Relaxed structures from a DFT study of the gas-phase protolysis ReCl5 + HCOOH → Re(HCOO)Cl4 + HCl

They can include metastable forms and fragments. Learned potentials proposed many of the starting structures.

A free molecule (1 C, 4 Cl, 1 H, 2 O and 1 Re atoms, triplet), relaxed in ωB97X-D3(BJ):
9
pbc="F F F"
Re 0.491 0.605 -0.304
Cl 0.689 -0.683 -2.197
Cl -0.247 2.32 -1.467
Cl 0.145 1.712 1.68
Cl 2.673 0.665 -0.035
O -1.435 -0.227 -0.06
C -0.974 -1.199 0.603
H -1.62 -1.996 1.003
O 0.278 -1.197 0.778

A free molecule (1 C, 4 Cl, 1 H, 2 O and 1 Re atoms, singlet), relaxed in ωB97X-D3(BJ):
9
pbc="F F F"
Re -0.56 -0.514 -0.349
Cl -0.015 -2.242 -1.592
Cl -0.533 0.884 -2.169
Cl -0.424 -1.766 1.572
Cl -2.733 -0.28 -0.117
O 1.45 0.029 -0.02
C 1.108 1.017 0.69
H 1.845 1.695 1.147
O -0.137 1.176 0.839

The reactants' complex (1 C, 5 Cl, 2 H, 2 O and 1 Re atoms, triplet), relaxed in ωB97X-D3(BJ):
11
pbc="F F F"
Re -0.841 0.83 0.599
Cl 0.265 2.411 1.792
Cl -0.671 -0.692 2.243
Cl -0.328 1.804 -1.368
Cl -1.909 -0.871 -0.685
Cl -2.79 1.742 1.038
O 1.193 -0.043 0.19
C 1.599 -0.921 -0.57
H 2.68 -1.132 -0.623
O 0.89 -1.663 -1.358
H -0.088 -1.466 -1.257

The reactants' complex (1 C, 5 Cl, 2 H, 2 O and 1 Re atoms, triplet), relaxed in ωB97X-V:
11
pbc="F F F"
Re -0.822 0.824 0.597
Cl 0.293 2.408 1.789
Cl -0.675 -0.7 2.253
Cl -0.333 1.811 -1.381
Cl -1.9 -0.885 -0.693
Cl -2.775 1.744 1.044
O 1.152 -0.038 0.189
C 1.584 -0.912 -0.567
H 2.67 -1.103 -0.602
O 0.896 -1.665 -1.36
H -0.089 -1.483 -1.27
